formula & symmetry & method & remark & E$_{form}$ [eV per atom] \\
\hline
Cd1 Se16 W4 Zn3 & P2 & mBEEF & doubtful: it includes the strain energy of another functional's geometry & -0.09 \\